Calculated properties

zinc-blende GaAs [F-43m], interstitial C, charge 0, spin 1, about Cs symmetry, nucleus: Ga with 1 C at 1.97 Å and 3 As at 2.43 to 2.54 Å, 1.97 Å from the atom with the most spin, the higher in isotropic coupling's size of 2 such by HSE06 (remark: the isotropic part lacks core polarization) → A$_{iso}$(⁶⁹Ga) 78.2 MHz, ⁶⁹Ga anisotropic hyperfine parameter b (A∥ = a + 2b) 4.23 MHz